Computed values

VCr (space group Fd-3m, No. 227) by DFT-HSE06 → calculated band gap 0.00 eV
ScHf2Zr7 (space group Immm) by DFT-r2SCAN → nearest neighbours (Hf–Zr) 2.83 Å, nearest neighbours (Sc–Zr) 3.02 Å, nearest neighbours (Zr–Zr) 3.11 Å